Simulation summary

According to r²SCAN+rVV10, the 121Sb Mössbauer spectrum of La3SbTe2 [C2/c] has a Sb Mössbauer shift δ (w.r.t. InSb) of 1.21 mm/s, a quadrupole coupling eQV_zz at the Sb site of 0.57 mm/s, an EFG tensor eigenvalue V<sub>zz</sub> for Sb of -1.29 ×10²¹ V/m² and an asymmetry parameter η of the Sb EFG tensor of 0.13.
According to r²SCAN, Y2In9Sn [P4/mmm] has a density of electronic states at ε<sub>F</sub> of 0.46 per eV per atom.